monoclinic GdO₂ in C2/m | r2SCAN+rVV10 | ΔE_f: -3.2 eV atom⁻¹
Mo2GeB2 in Pmmn | r2SCAN | ΔE_f: -0.2 eV atom⁻¹